Computed values

compound, case, functional, remark, Arrhenius activation energy of the reaction from the adsorbed state (400 °C) [eV], log10 of the rate constant of the reaction from the adsorbed state in s⁻¹ (400 °C), log10 of the reverse rate constant in s⁻¹ (400 °C), log10 of the reaction probability per collision (400 °C)
a-SiO2 with a surface OH coverage of 4.1 per nm², "reaction O-H* + MoO2Cl2 → O-MoO2Cl* + HCl at a full inhibitor layer of bis(dimethylamino)dimethylsilane (bound by SiMe2(NMe2)2 + H* → SiC4H12N* + C2H7N; 2.1 per nm²), 1.45 nm² supercell, gas pressure 10 Pa", transition-state theory on HSE06-D3(BJ)//r²SCAN+rVV10, not checked against measurements; one patch of a glass that a learned potential made; the slab has a lower form; with estimated vibrations, 0.89, 6.5, 11.0, -5.1